Calculated properties

compound, symmetry, case, method, remark, result, observed
rhombohedral BaCu2Ge4Th3, R-3m, -, r2SCAN, -, volumetric mass density 8.19 g cm⁻³; atomization energy per atom 5.05 eV per atom; Fermi-level density of states 0.27 per eV per atom, -
orthorhombic IrN3Th2, Immm, nonmagnetic calculation, r2SCAN+rVV10, -, volumetric mass density 13.09 g cm⁻³; atomization energy per atom 7.23 eV per atom; Fermi-level density of states 0.285 per eV per atom, -
trigonal HfS4Sn, P-3m1, Va_S^{0}, r2SCAN+rVV10, -, change in total cell magnetization due to one vacancy 0.00 μB, -
Co2NiGa3, P-3m1, -, r2SCAN, -, energy relative to the most stable decomposition products 22 meV per atom; Fermi-level density of states 0.31 per eV per atom, -
orthorhombic Ba2P2Zn, Ibam, -, DD-RSH-CAM with spin-orbit coupling, -, calculated Eg^dir − Eg (DD-RSH-CAM) 0.14 eV, -
rhombohedral AuMo6S8, R-3, compare: mixture, BEEF-vdW against the same mixture, -, formation energy from competing phases (BEEF-vdW) 71 meV per atom, -
hexagonal InRhTb, P-62m, -, r2SCAN, -, formation enthalpy -0.85 eV per atom, -
Cs2Cu9Se6, P2/m, -, r2SCAN, -, total magnetic moment per atom 0.00 μB/atom, -
"SiO2: α-quartz with 1 O, 1 P and 3 H added, and 1 Si removed, in charge state +1, structure 10312a", -, -, PBEsol, -, energy relative to the starting structure -1.36 eV, -
cubic double perovskite lead scandium antimonate, -, -, r2SCAN+rVV10, -, hole effective mass in the heaviest direction 0.74 mₑ; energy separation to the next band at the valence band maximum 0.10 eV; minimum CB to CB+1 separation ΔE_min around the CBM 1.33 eV; minimum VB1–VB2 splitting over states near the VBM 0.01 eV, -
Ra2Sc2O5, I4/mmm, no spin, r2SCAN, -, volumetric mass density 6.78 g cm⁻³; atomization energy per atom 6.09 eV per atom, -
La2Be3Si, P6/mmm, -, r2SCAN, -, formation enthalpy -0.18 eV per atom, -
hexagonal Al3FePr3Si2, P-62m, -, r2SCAN, 4f moments left out, max. atomic moment 2.54 μB; volume magnetization μ0M 0.00 T; absolute value of the spin polarization at EF 0.0 %; min(E_non-FM) − EFM -232.8 meV per magnetic atom, -
Ti on 2-plane Si on GaP(110), -, -, PBEsol, -, log₁₀ D(E_midgap) 13.75 per eV and cm²; ideal work of adhesion 2.88 J m-2, -
monoclinic AlBMg2O5, P2/m, -, r2SCAN, -, formation enthalpy -2.95 eV per atom, -
orthorhombic sodium orthovanadate (Na3VO4), Pmn2_1, -, r2SCAN, -, volumetric mass density 2.60 g cm⁻³; energy relative to the most stable decomposition products -82 meV per atom; atomization energy per atom 4.75 eV per atom, Na3VO4 (cubic): density = 2.722 g/cm³